DFT results

Crystal	Symmetry	Case	Functional	Remark	Result
hexagonal Pd2Ni12Ge7	#174	neutral germanium vacancy (VGe) (site 1 of 3), 42-atom cell, from the pure elements	r2SCAN meta-GGA	-	energy of formation 2.6 eV
triclinic La3NiInSbS6	#1	close pair	DFT (PBEsol)	not the ground state; doubtful: the moment doesn't fit the electron count, so bands are partly filled on this k-mesh	total magnetic moment per cell 3.185 μB; largest on-site spin moment 1.027 μB